We ran PBE on rhombohedral Ni₆Al₂In₇ (space group R3) and found that its volume is 17 Å³/atom.